Computed values

According to r2SCAN, C on As's site next to a vacancy of As in zinc-blende GaAs (F-43m) (charge 0, atom: Ga with 1 C at 1.98 Å and 2 As at 2.46 Å, 2.0 Å from the defect) has a QTAIM atomic charge of Ga in the ground state of 0.79 e and a Bader charge difference Δq of Ga (defective minus pristine crystal) of 0.12 e.

According to ωB97M-V, the gas-phase reaction SiH3(GeH3) → SiH2 + GeH4 (remark: this method missed its lab check; the saddle lies below the separated products) has a one-step enthalpic barrier at 298 K of 199.3 kJ mol⁻¹, a ΔG‡ (298 K, 1 bar), one step of 197 kJ mol⁻¹, a ΔG‡ (500 K, 1 bar), one step of 197 kJ mol⁻¹, a ΔG‡ (700 K, 1 bar), one step of 196 kJ mol⁻¹ and a single-step entropy of the transition state relative to the reactants at 298 K and 1 bar of 6 J/(mol K).

At the r2SCAN level, Ag1 Y1 (Pm-3m) shows a length of lattice vector a of 3.626 Å. Measurements on it find a = 3.62 Å (CsCl type, 298 K).

At the r2SCAN+rVV10 level, the band of the rock of CH3 bonded to Si (mixed with the antisymmetric Si-C stretch of CH3 bonded to Si; the 2nd highest in wavenumber of 3 such; 2 modes per cell) at the reacting site after the step N-H* + SiMe2(NMe2)2 → N-SiMe2(NMe2)* + HNMe2 on β-Si3N4(0001) with 6.0 NH2 and 6.0 NH per nm² (1.5 nm² cell) (remark: the product may have lower forms) shows a contribution of the assigned motion to the band of 63 %.

At the rev-vdW-DF2 on r2SCAN+rVV10 geometries level, the reaction Si-N + CH3OH → Si-OCH3 + H-N of one molecule with one Si-N bond in amorphous Si44N62H26 (a model of SiN:H at 20 at.% H concentration) (for one 1.76 Å bond chosen as representative, with 4 N around the Si under attack and 1 H plus 2 Si around the leaving N, at 103° and 121° to the bond) (remark: not checked against measurements; the glass is a bond-switching model; other bonds change too) shows an initial-state energy (molecule next to the bond) referenced to the free gas and the bare glass of 1.02 eV.

According to r2SCAN, an unsupported (111) film with a thickness of 0.78 nm, made of RuAl (ruthenium aluminide) (Pm-3m) (thickness 9 atomic layers, two Al-terminated surfaces, plus an ordered top-side F adlayer, areal density 6.5 at./nm², T = 300 K, I ∥ [1-21]) (remark: not checked against measurements) has a G_ball/W of 6.02 G₀/nm, a Sharvin conductance per unit cross section GSh/A of 0.602 ×10¹⁵ S/m², a bulk-normalized ballistic conductance per area of 0.440, a relative conductivity σ/σ_bulk (constant-τ approximation, same τ for both) of 0.273 and a ballistic conductance relative to the clean film along the same crystal direction of 1.20.

At the HSE06 on r2SCAN geometries level, a Zn atom (bonded to 4 O at 1.91 to 2.12 Å) in amorphous InGaZnO4 (cooled at 270 K/ps) (defect-free, quenched sample 4) (remark: such values missed their lab check; a learned potential made the glass) shows a ⁶⁷Zn quadrupole coupling constant (C_Q) of 21.3 MHz.

At the HSE06 level, the (Ge(C) + V(C)) complex in cubic diamond (carbon) (total magnetic moment 2 μB for q = 0 and 1 μB for q = -1) shows a ΔQ in the one-dimensional configuration coordinate diagram (0/-1) of 0.22 amu^½ Å and a largest single-atom relaxation between charge states 0 and -1 of 0.02 Å.

At the optB88-vdW//r2SCAN+rVV10 level, the reaction SiMe3(OMe) → C4H11OSi* + H* (by C-H scission, on the surface's metal atoms; SiMe3(OMe) = methoxytrimethylsilane) on TiN(100) (clean surface) (simulation cell cross-section 1.16 nm²) (remark: not checked against measurements) shows a reaction energy before product desorption, relative to the separated reactants of -0.58 eV.

According to rev-vdW-DF2, an adlayer of IrCp on Ir(211) (1.09 nm² cell) has a work function Φ at 3.7 nm⁻² of 3.75 eV and an average net Bader charge on each adsorbate at 3.7 nm^-2 of -0.01 e.

According to transition-state theory on r2SCAN+rVV10, an aluminum adatom on copper (100) (remark: this method missed its lab check on barriers; the prefactor is assumed, and may be tenfold off) has a site-exchange rate per path with a top-layer atom, 25 °C of 0.23 s⁻¹, a site-exchange rate per path with a top-layer atom, 100 °C of 120 s⁻¹, a site-exchange rate per path with a top-layer atom, 250 °C of 140000 s⁻¹ and a site-exchange rate per path with a top-layer atom, 400 °C of 7.1e+06 s⁻¹.

At the r2SCAN-D4//ωB97X-D3(BJ) level, electron-impact dissociative attachment of BHF gas forming BF and H⁻ (remark: not checked against measurements) shows a minimum energy thermochemically required for the reaction at 0 K of 1.69 eV.

At the a collision-limit estimate on r2SCAN-D4//PBE0-D3(BJ) level, the gas-phase reaction ZrBr(NMe2)3 → Zr(NMe2)3 + Br (remark: not checked against measurements) shows a log10 k∞ (s⁻¹), upper bound, 200 °C of -34.0, a log10 k∞ (s⁻¹), upper bound, 300 °C of -25.1 and a log10 k∞ (s⁻¹), upper bound, 400 °C of -18.8.

According to r2SCAN + T-matrix and Boltzmann transport, As on N's site in BN (F-43m) (charge +2, no free-carrier scattering, 1e20 defects/cm³, 300 K, relaxation-time approximation) (remark: this method missed its lab check on dopants that give free carriers; the defect's scattering is probably a little low; rough, as its electronic state depends on the k-points; the force constants are rough) has an upper cutoff frequency for 50% of the cumulative phonon thermal conductivity of 7.9 THz and a mean free path below which phonons carry 50% of the heat of 77 nm.

At the ωB97M-V//ωB97X-D3(BJ) level, the gas-phase oxidative addition WCp2 + HCl → WHCp2Cl (remark: this method missed its lab check on activation energies; strong spin-orbit coupling is left out) shows an enthalpy of activation at 298 K (triplet pathway, from separated reactants) of -12.0 kJ mol⁻¹.

According to harmonic transition-state theory on rev-vdW-DF2, AlH3Cl* → AlH2Cl* + H* on W(110) (remark: this method missed its lab check on barriers) has a log10 of the rate constant of the forward reaction in s⁻¹ at 200 °C of 12.8, a log10 of the rate constant of the forward reaction in s⁻¹ at 300 °C of 12.9, a log10 of the rate constant of the forward reaction in s⁻¹ at 400 °C of 12.9 and a log10 of the reverse reaction rate per site in s⁻¹ at unit coverages and 300 °C of 10.6.

At the r2SCAN level, monoclinic P21/c HfO2 with uncompensated V_O on 1.56% of the O sites (clamping: polar-phase (001) plane at 0% biaxial strain, orientation: lowest in energy for this phase, cell: Hf32O63) (remark: not checked against measurements) shows a shortest lattice parameter of the pseudocubic cell of 5.029 Å, an intermediate pseudocubic lattice parameter of 5.244 Å and a long-axis lattice parameter of the pseudocubic cell of 5.266 Å.

At the r2SCAN+rVV10 level, bis(ethylcyclopentadienyl)ruthenium adsorbed on a full inhibitor layer of 3-hexyne (bound by hexyne → C6H9* + ½ H2; 3.4 per nm²), less one molecule per cell, on pristine Co(0001) (simulation cell cross-section 1.47 nm²) shows a closest H···H contact between the adsorbed molecule and the inhibitor layer of 2.00 Å, a height of the precursor's Ru relative to the undisturbed layer's topmost non-H atom of 2.3 Å and a net Bader charge of the adsorbed molecule of -0.01 e.

According to PBE0-D3(BJ)/SMD//B3LYP-D4, the B-O bond-breaking reaction in wet etching of borosilicate glass (modeled as a BF2-OSi(OH)3 cluster) by aqueous HF (3 added explicit waters, c(etchant) = 1 mol/L, along the associative path) (remark: this method missed its lab check; in ωB97M-V/SMD it lies below a neighboring minimum, so is no barrier from that side) has a Gibbs energy of activation for TS1 measured from the separated reactants (B-F formation and H transfer, 25 °C) of 12.0 kJ mol⁻¹.

According to r2SCAN-D4//PBE0-D3(BJ), the gas-phase reaction Rh(EtCp)(CO)2 → Rh(EtCp)(CO) + CO (remark: not checked against measurements; the program warned about an electronic state; a ground state's spin is unsure) has a heat of reaction, ΔH, at 298 K of 248.8 kJ mol⁻¹.

At the rev-vdW-DF2//r2SCAN+rVV10 level, HF adsorbed on OH-terminated amorphous HfO2 (6.7 OH nm⁻²) (coverage 0.84 per nm², reacted: split into F (on Hf) and H (on O), 1 F-H bond opened) (remark: not checked against measurements; one small patch, and a learned potential made the glass; other products may be lower) shows an E_ads for reactive adsorption from the gas phase (negative if exothermic) of -1.37 eV.

According to B2GP-PLYP-D3(BJ)//ωB97X-D3(BJ), the dissociative attachment of a free electron to MoSF (gas phase, products MoF⁻ and S) (remark: not checked against measurements; a ground state's spin is unsure) has a minimum energy thermochemically required for the reaction at 0 K of 3.87 eV.

According to r2SCAN+rVV10, WF6 adsorbed on Mo(110)-(2×1)-O with 0.5 ML O in threefold hollows (adsorbed as the whole molecule, 0.89 per square nanometre) has a slab deformation energy of 0.50 eV, a deformation energy of the adsorbate of 2.98 eV, an interaction energy of adsorbate and substrate frozen in their adsorbed geometries of -4.35 eV and a nonlocal vdW term of the adsorption energy of -0.51 eV.

According to transition-state theory on ωB97M-V//r2SCAN+rVV10, the reaction Ru(tmm)(CO)3 → Ru(tmm)(CO)2* + CO (Ru(tmm)(CO)3 = tricarbonyl(trimethylenemethane)ruthenium) on (101) face of α-cristobalite (SiO2) bearing 4.9 chlorine atoms per square nanometer (1.63 nm² surface unit cell, gas-phase pressure of 10 Pa) (remark: r2SCAN+rVV10 missed its lab check on sticking probabilities) has an Arrhenius activation energy of the surface reaction starting from the adsorbed state at 250 °C of 1.64 eV, a lg(k/s⁻¹) for the reaction starting from the adsorbed state, 250 °C of -1.6, a log10 of the rate constant of the reverse reaction in s⁻¹ at 250 °C of 9.7 and a log10 γ (γ = reaction probability per collision) at 250 °C of -14.7.